Simulation summary

Within DFT (PBEsol), cubic Pb2Ca6NF [#225] is found to have a bulk modulus B of 47 GPa.
Within PET-OMat-S (machine-learned potential), rhombohedral Ag3Pd2 [#166] is found to have a bulk modulus B of 115 GPa.
rhombohedral AlGeSb [#166] was studied in PET-OMAD-S (machine-learned potential), where its bulk modulus B equals 50 GPa.
cubic sodium thioantimonate [#215] was studied in DFT (PBEsol), where its bulk modulus B equals 24 GPa.
Within DFT (PBEsol), orthorhombic AlGaBAs3 [#20] is found to have a bulk modulus B of 87 GPa.
Within MACE-MPA-0 (machine-learned potential), tetragonal Al6Ni3CoTi2 [#107] is found to have a bulk modulus B of 152 GPa.
Within PET-OMat-S+D3(BJ) (machine-learned potential), monoclinic Ti2ZrS3H3Br3 [#8] is found to have a bulk modulus B of 54 GPa.
Within r2SCAN meta-GGA, hexagonal InYCu [#194] is found to have a bulk modulus B of 77 GPa.
Within PET-OMat-S (machine-learned potential), monoclinic ordered Ba0.25Ca0.25Sr0.5Au2 [#12] is found to have a bulk modulus B of 44 GPa.
Within MACE-MPA-0 (machine-learned potential), orthorhombic La3P2Te [#71] is found to have a bulk modulus B of 64 GPa.
Within DFT (PBEsol), cubic Ga6Ca4O13 [#217] is found to have a bulk modulus B of 93 GPa.
monoclinic Ga2B2AsBi3 [#5] was studied in PET-OMAD-S (machine-learned potential), where its bulk modulus B equals 61 GPa.
Sc3SnC [Pm-3m] was studied in r2SCAN meta-GGA, where its bulk modulus B equals 107 GPa.
cubic Cd4SeO3 [#215] was studied in vdW-DF-cx, where its bulk modulus B equals 98 GPa.
Within HSE06 hybrid DFT, rhombohedral Sn2TlRbCl6 [#146] is found to have a bulk modulus B of 4 GPa.
trigonal AlGa3N3P [#156] was studied in DFT (PBEsol), where its bulk modulus B equals 143 GPa.
trigonal MnCa2I6 [#162] was studied in rVV10, where its bulk modulus B equals 17 GPa.
Li2CdSiS3Te [Cm] was studied in PET-MAD-S 1.6 (machine-learned potential), where its bulk modulus B equals 40 GPa.
Within PET-OMat-S (machine-learned potential), orthorhombic ordered Cd0.75Zn0.25S0.25Te0.75 [#38] is found to have a bulk modulus B of 38 GPa.
orthorhombic Al2GaPSb2 [#44] was studied in PET-MAD-S 1.6 (machine-learned potential), where its bulk modulus B equals 57 GPa.
Within DFT (PBEsol), Zr3Ti3SiAs2 [P-62m] is found to have a bulk modulus B of 150 GPa.
Within MACE-MPA-0 (machine-learned potential), tetragonal IrLaSiN [#129] is found to have a bulk modulus B of 134 GPa.
ZnPbAs2 [I-42d] was studied in PET-OMat-S (machine-learned potential), where its bulk modulus B equals 46 GPa.
Within DFT (PBEsol), Pt4AlGe3 [Pm] is found to have a bulk modulus B of 171 GPa.
Within DFT (PBEsol), monoclinic ordered Zr1.5Ti0.5N2O [#8] is found to have a bulk modulus B of 174 GPa.
Within r2SCAN meta-GGA, monoclinic calcium metatantalate [#12] is found to have a bulk modulus B of 108 GPa.
Within DFT (PBEsol), monoclinic AgHTe [#11] is found to have a bulk modulus B of 28 GPa.
trigonal Zn2TaTi3 [#164] was studied in PET-MAD-S 1.6 (machine-learned potential), where its bulk modulus B equals 118 GPa.
Within HSE06 hybrid DFT, cubic RuZrTe [#216] is found to have a bulk modulus B of 160 GPa.
Within r2SCAN meta-GGA, orthorhombic Co4Ca2B4ON [#65] is found to have a bulk modulus B of 196 GPa.
monoclinic Sc2Zr4C3 [#12] was studied in HISS, where its bulk modulus B equals 119 GPa.
Within DFT (PBEsol), cubic PtPdNb6 [#200] is found to have a bulk modulus B of 215 GPa.